compound  system  theory  remark  result
BCl3 adsorbed on AlN(10-10), with one F on each top Al and one H on each top N  adsorbed as the whole molecule, 1.08 per square nanometre  HSE06-D3//r2SCAN+rVV10  not checked against measurements; at best metastable, as a reacted form is lower in r2SCAN+rVV10  adsorption energy, defined as E(adsorbate/surface) − E(surface) − E(free adsorbate) -0.51 eV
HCl adsorbed on Si-terminated Mo3Si(110) precovered with 11.8 O per nm²  1.35 nm² cell  optB88-vdW//rev-vdW-DF2  the same calculation in rev-vdW-DF2 missed its lab check on clean surfaces; the surface itself rearranges; an adsorbed state may be short-lived; the layer has a lower arrangement that the search missed  energy of adsorption (negative = exothermic) -0.42 eV; ΔE_ads relative to the clean surface (positive = weaker adsorption) -0.12 eV
SiMe3Cl adsorbed on amorphous Si3N4 with 4.3 F and 4.3 NH per nm²  adsorbed as the whole molecule, 0.86 per square nanometre  RPBE-D3//r2SCAN+rVV10  not checked against measurements; one small patch, and a learned potential made the glass; the surface is metastable, as it has a lower form  adsorption energy, defined as E(adsorbate/surface) − E(surface) − E(free adsorbate) -0.64 eV
θ-TaN(0001) with a full layer of NH in the next N sites and adsorbed CHF3  adsorbed as the whole molecule, 1.12 per square nanometre  r2SCAN+rVV10  not checked against measurements; an idealized termination  adsorption energy, defined as E(adsorbate/surface) − E(surface) − E(free adsorbate) -0.30 eV
SiH3CH3 adsorbed on Si-terminated TaSi2(10-12) precovered with 15.7 F per nm²  1.53 nm² cell  r2SCAN+rVV10//rev-vdW-DF2  the same calculation in rev-vdW-DF2 missed its lab check on clean surfaces; the surface itself rearranges; the layer rearranges into a lower form than its reference; the layer has a lower arrangement that the search missed; the search may have missed a lower arrangement of the layer; may include a further rebuilding of the surface  energy of adsorption (negative = exothermic) -0.48 eV
WF6 on fluorinated bixbyite Y2O3(111) (9.3 F/nm²)  adsorbed as the whole molecule, 0.52 per square nanometre  ωB97M-V//r2SCAN+rVV10  not checked against measurements; one of several forms of this termination  adsorption energy, defined as E(adsorbate/surface) − E(surface) − E(free adsorbate) -2.50 eV
SiH2Cl2 on Ru/Si-terminated CsCl-type RuSi(110) precovered with 14.4 Si atoms per square nanometre  in-plane cell area 0.97 nm²  r2SCAN+rVV10//rev-vdW-DF2  the same calculation in rev-vdW-DF2 missed its lab check on clean surfaces  energy of adsorption (negative = exothermic) -0.38 eV
EtSH adsorbed on fluorinated MgO(111), with 13.1 bridging F per nm²  adsorbed as the whole molecule, 1.09 per square nanometre  HSE06-D3//r2SCAN+rVV10  not checked against measurements  adsorption energy, defined as E(adsorbate/surface) − E(surface) − E(free adsorbate) -0.38 eV